Calculated properties

NbNi₂Ru (P4/mmm, tetragonal); r²SCAN; Js: 0.13 T; spin polarization P at the Fermi energy: -58 %
V₃Fe₃Al₂ (R3m, rhombohedral); r²SCAN; C11: 344 GPa; C12: 97.1 GPa; C13: 99.1 GPa; C33: 355 GPa; C44: 127 GPa; C14: -9.5 GPa
SmSBr (Pmmn, orthorhombic); r²SCAN+rVV10; electron effective mass along the a axis: 0.51 m_0; electron effective mass along [001]: 0.80 m_0; electron effective mass along the b axis: 2.5 m_0
KMnCrCl6 (P-31c); r²SCAN+U+rVV10; electron DOS effective mass: 17 m_0; Nc at 300 K: 1.8e+21 per cm³; ΔE to next CB (same spin): 0.00 eV; E_CBM(opposite spin) − E_CBM: 1.27 eV; valence-band hole effective mass: 13 m_0; hole density-of-states effective mass: 8.0 m_0